Computed values

At the HSE06+BSE level, LiPSr [P63/mmc, hexagonal] (lattice fixed to that of LiSrAs) shows a median ħω of optical transitions of 3.539 eV.
At the r2SCAN+D3(BJ) level, BaF4Hg [P4/mmm, tetragonal] shows a median ħω of optical transitions of 11.87 eV.
At the M11-L level, KS2Y [P-3m1, trigonal] shows a median ħω of optical transitions of 6.038 eV.
At the SOGGA11-X level, Be2OTe [Cmmm, orthorhombic] shows a median ħω of optical transitions of 8.545 eV.
At the DFT-r2SCAN level, NaNbO3 [P4mm] shows a median ħω of optical transitions of 6.101 eV.
According to DFT-PBEsol, O2RbY [R-3m, rhombohedral] has a median ħω of optical transitions of 7.851 eV.
At the MVS level, KSbSr [P4/nmm, tetragonal] shows a median ħω of optical transitions of 4.079 eV.
According to HSE06+BSE, α-AgGaO2 has a median ħω of optical transitions of 5.448 eV.
According to DFT-PBEsol, Na2TiTeO6 [Fm-3m] has a median ħω of optical transitions of 5.639 eV, a νH of 0.238, a longitudinal wave speed cL in a polycrystal of 8.316 km s⁻¹, a polycrystalline shear wave velocity of 4.873 km s⁻¹ and a Debye temperature from elastic constants of 714.8 K.
At the DFT-PBEsol level, Ag2CaSe2 [I4/mmm, tetragonal] shows a median ħω of optical transitions of 3.116 eV.
At the DFT-HSE06 level, BeO [P42/mnm] shows a median ħω of optical transitions of 16.30 eV.
According to HSE06+BSE, AlHfIrMg [F-43m, cubic] has a median ħω of optical transitions of 3.726 eV.
At the AM05 level, KBiS2 [P-3m1] shows a median ħω of optical transitions of 3.861 eV.
According to HSE06+BSE, BCNa [P63/mmc, hexagonal] has a median ħω of optical transitions of 3.202 eV.
At the DFT-PBEsol level, O8Pb6Si [F-43m, cubic] (lattice fixed to that of Sn6SiO8) shows a median ħω of optical transitions of 5.007 eV.
At the mBJ level, Cl2F2InRb [P4/mmm, tetragonal] (lattice fixed to that of CsInF2Cl2) shows a median ħω of optical transitions of 13.09 eV.